Computed values

## thermal ALD of Mo on Mo(111) from MoH2Cp2, then H2O, doses: 10 Pa for 2 s then 100 Pa for 10 s, with 5 s purges
a mean-field microkinetic model on optB88-vdW//rev-vdW-DF2 (worse than guessing on published processes) results
remark: this model missed its lab check; the precursor already loosens a ligand as it lands; the model has no sink for the precursor's carbon, so any that stays limits growth; saturation is unsure, as dense layers rebuild the surface; no growth of Mo, with solid C favoured; that may be false, as this functional puts deposition too far uphill
net Mo growth per cycle (100 °C): 0.00 atoms/nm²

## thermal ALD of MoSi2 on Mo/Si-terminated tetragonal MoSi2(110) from MoOCl4, then SiH4, then H2, doses: 10 Pa for 2 s then 100 Pa for 10 s then 100 Pa for 10 s, with 5 s purges
a mean-field microkinetic model on optB88-vdW//rev-vdW-DF2 (worse than guessing on published processes) results
remark: this model missed its lab check; some by-products' volatility is assumed; no growth of MoSi2, with solid SiO2 favoured; that may be false, as this functional puts deposition too far uphill
net Mo growth per cycle (100 °C): 0.00 atoms/nm²
net Si growth per cycle (100 °C): 0.00 atoms/nm²
net Mo growth per cycle (200 °C): 0.00 atoms/nm²
net Si growth per cycle (200 °C): 0.00 atoms/nm²
net Mo growth per cycle (300 °C): 0.00 atoms/nm²
net Si growth per cycle (300 °C): 0.00 atoms/nm²